r2SCAN run on Re₃SnS₄Te₄ (space group R3m), As substituting for S (next to 3 Re), 1 in every 16 substituted finished: mean density of states in a window of roughly ±0.4 eV centred on EF = 0.398 states/eV per atom
PBEsol run on Y2AuZn (space group P4/mmm), Pd substituting for Au, 1 in 8 finished: mean density of states in a window of roughly ±0.4 eV centred on EF = 0.709 states/eV per atom
HSE06 run on Zn₃Se₂Te (space group F222) finished: calculated bandgap = 2.12 eV
PBEsol run on V₃Mo₂(112̄0) (space group R3̄m), 8.5-Å-thick slab finished: mean density of states in a window of roughly ±0.2 eV centred on EF = 1.102 states/eV per atom